Calculated properties

r2SCAN+rVV10 predicts that CoZnAl2 (Cmcm) has a formation energy from the elements of -0.19 eV atom⁻¹. GGA-PBEsol predicts that tetragonal PtNi$_3$Mn (I4mm) (remark: not the ground state) has a DOS near E$_F$ (about ±0.2 eV) of 1.463 states/eV per atom, a spin polarisation of the electronic states near the Fermi level of 4.58 % and a largest on-site spin moment of 2.913 μB. r2SCAN+D4 predicts that trigonal GaIn$_3$Se$_4$ (P3m1) has a formation energy from the elements of -0.65 eV atom⁻¹. r²SCAN predicts that rhombohedral Pb$_4$Si$_3$ (R3m) (on the lattice of Sn4Si3) has a DOS near E$_F$ (about ±0.4 eV) of 0.208 states/eV per atom. TPSSh predicts that triclinic C$_{14}$H$_{14}$N$_4$O$_6$ (P-1) (at 1.5 GPa) has a calculated E$_{gap}$ of 2.95 eV. GGA-PBEsol gives tetragonal AlSc$_4$CuTe$_8$ (P-42m) a calculated direct band gap of 0.791 eV. GGA-PBEsol gives monoclinic Pt$_5$Pd (C2/m) a volume of 14.9 Å3/atom. r2SCAN+D3(BJ) predicts that monoclinic CdClI (P2$_1$/m) (+2.4% uniaxial strain along [001]) has an electron band mass of 0.32 m₀. LDA gives W2Si (P-31m) an optical reflectance for 589 nm light of 52.44 %, a refractive index at 589 nm of 4.824, an imaginary refractive index (589 nm) of 2.580, a refractive index at 193 nm of 1.460 and an imaginary refractive index (193 nm) of 2.666. r²SCAN gives C11b Cr2Al (I4/mmm) (-1% uniaxial strain along [100]) a c of 8.664 Å, a crystallographic density D$_x$ of 5.897 g/cm^3, a mean NN distance of 2.438 Å, a shortest Cr–X distance (X in the first shell) of 2.350 Å, a longest Cr bond length in the first coordination shell of 2.350 Å and an average strain perpendicular to the loading direction of 0.272 %. Experiment gives unstrained Cr2Al (C11b, I4/mmm) a = 3.005, c = 8.648 Å. Experiment gives unstrained Cr2Al (I4/mmm) a density of 5.633 g/cm³ (X-ray). HSE predicts that V5Zn2Al (I4/mmm) has a lowest zone-center optical phonon frequency (negative if imaginary) of 134.8 cm⁻¹. DD-RSH-CAM predicts that orthorhombic Ag$_2$BaSiTe$_3$Se (Cmm2) has a calculated direct band gap of 1.287 eV.